{"compound": "LaOs2Si2", "space_group": "I4/mmm", "method": "LDA", "calculated band gap [eV]": 0.0}
{"compound": "ordered SrHf₀.₅Ti₀.₅O₃", "space_group": "P4/mmm", "system": "(001) biaxial strain, ε∥ = +3%, ε⊥ = 0", "method": "PBE", "energy relative to the unstrained cell [meV/atom]": 27.01, "mean in-plane stress, positive in tension [GPa]": 10.35}
{"compound": "antifluorite Be₂Si", "system": "biaxial ε∥ = -1%, (001) plane", "method": "PBEsol", "volume [Å³ per atom]": 12}
{"compound": "Ni4SiGe3", "space_group": "Pm", "system": "-2% biaxial strain in the (001) plane", "method": "PET-MAD-S 1.6 (machine-learned potential)", "energy relative to the unstrained cell [meV/atom]": 7.057, "mean in-plane stress, positive in tension [GPa]": -4.420}
{"compound": "Li₃PbGaTe₄", "space_group": "P4̄3m", "method": "PET-OMAD-S (machine-learned potential)", "formation energy [eV per atom]": -0.5}
{"compound": "SrPbTi₂O₆", "space_group": "Pmm2", "method": "PBEsol", "remark": "doubtful: two programs disagree under PBEsol", "hole mass (harmonic mean over directions) [m_e]": 0.951}
{"compound": "ordered In₀.₂₅Ga₀.₇₅Te", "space_group": "P3m1", "system": "biaxial ε∥ = +0.8%, (0001) plane", "method": "PBE+D3(BJ)", "volume [Å³ per atom]": 31}
{"compound": "Al3V3N8", "space_group": "Pm", "method": "PBEsol", "calculated band gap [eV]": 0.5}
{"compound": "SrAs₂O₆", "space_group": "P3̄1m", "method": "r2SCAN", "shear modulus (Hill average) [GPa]": 66.85, "Young's modulus (Hill average) [GPa]": 170.8, "elastic constant C11 [GPa]": 299.9, "elastic constant C12 [GPa]": 114.9, "elastic constant C13 [GPa]": 59.43}
{"compound": "ScBi2AlO6", "space_group": "R3", "system": "+2% biaxial strain in the (0001) plane", "method": "PBE", "energy relative to the unstrained cell [meV/atom]": 8.533, "mean in-plane stress, positive in tension [GPa]": 5.433}
{"compound": "ordered Ni₂Ge₀.₅Si₀.₅", "space_group": "Pmc2₁", "system": "biaxial ε∥ = -0.8%, (100) plane", "method": "PBEsol", "longest distance from Si to its first shell of neighbours [Å]": 2.682, "strain normal to the (100) plane [%]": 0.780}
{"compound": "LiTaRu₂", "space_group": "Fm3̄m", "method": "PBE", "density [g/cm³]": 11.35, "mean distance to the nearest neighbour [Å]": 2.647, "lattice constant a [Å]": 6.112, "mean distance from the Ta site to its 8 nearest neighbours [Å]": 2.647}
{"compound": "ordered GaP₀.₂₅As₀.₇₅", "space_group": "Amm2", "system": "biaxial ε∥ = +3%, (001) plane", "method": "r2SCAN", "lattice constant a [Å]": 4.089, "lattice constant b [Å]": 8.176, "lattice constant c [Å]": 10.92, "density [g/cm³]": 4.862, "mean distance to the nearest neighbour [Å]": 2.437, "shortest distance from P to its first shell of neighbours [Å]": 2.411}
{"compound": "alpha-quartz SiO2", "space_group": "P3221", "system": "at 6 GPa", "method": "PBE", "lowest optical phonon at the zone centre (negative if imaginary) [cm⁻¹]": 139.6, "mean electronic relative permittivity": 2.608, "long-wavelength refractive index (mean over directions)": 1.615, "birefringence (extraordinary less ordinary index)": 0.013, "expt.": "SiO2 (quartz, P3121) at ambient pressure: refractive index = 1.553 (at 589.3 nm, 293 K), size of the birefringence = 0.00911 (single crystal, at 589 nm); SiO2 (α-quartz, P3121) at ambient pressure: electronic permittivity = 2.4"}
{"compound": "NbMoN₂", "space_group": "P3̄m1", "system": "pressurized to 15 GPa", "method": "SCAN", "volume [Å³ per atom]": 10}
{"compound": "InAlNSb", "space_group": "R3m", "system": "ε_[11̄00] = -0.75%, uniaxial", "method": "PBE", "remark": "doubtful", "energy relative to the unstrained cell [meV/atom]": 0.028}